According to DFT-r2SCAN, Ti at the Σ3 (112)[1-10] symmetric tilt grain boundary (coherent twin) in bcc W (substituting for W, 8.13 solute atoms per nm²) (remark: the solute's site lies off the boundary plane; the solute changed the boundary's structure) has a shortest Ti–W interatomic distance of 2.71 Å, a min. Ti-Ti interatomic distance, d_min of 2.74 Å, a Bader charge on the titanium solute of 1.19 e and a normal expansion relative to the clean grain boundary of -0.04 Å.